Simulation summary

[RPBE//rev-vdW-DF2] reaction BH3* + Cl* → BH2* + HCl* on Ru(0001) precovered with 5.9 Cl per nm², slab area 1.02 × 10⁻¹⁴ cm² per cell (remark: not checked against measurements): energy change of the surface reaction, each species adsorbed on its own = 0.60 eV
[r²SCAN+rVV10] Si(OEt)4 adsorbed on bare θ-TaN(0001), ending in Ta, coverage 1.12 per nm², intact (remark: the surface is metastable, as it has a lower form; at best metastable, as a reacted form is lower in r2SCAN+rVV10): Bader charge on the adsorbate (net, positive for electron loss) = -1.32 e, ΔΦ_ads = -2.10 eV
[harmonic transition-state theory on RPBE//rev-vdW-DF2] reaction (CH3)2NNH2* → N(CH3)2* + NH2* on Mo(110) precovered with 1.1 PhMe per nm², slab area 1.75 × 10⁻¹⁴ cm² per cell (remark: may be too fast, as any rise to the separated fragments isn't counted): log10 of the forward rate constant in s⁻¹ at 200 °C = 10.7, log10 of the forward rate constant in s⁻¹ at 300 °C = 11.2, log10 of the forward rate constant in s⁻¹ at 400 °C = 11.6
[LAK on r²SCAN geometries] non-crystalline In-Ga oxide of metal composition In:Ga = 1:5, Ga atom (bonded to 5 O; 2.21 Å from the defect) at an O vacancy (charge 0; the missing O was bonded to 3 Ga; nearest metals Ga at 1.4 Å, Ga at 1.8 Å, Ga at 2.2 Å, Ga at 3.4 Å and Ga at 3.4 Å) (remark: such values missed their lab check; a learned potential made the glass): C_Q(⁷¹Ga) = -25.6 MHz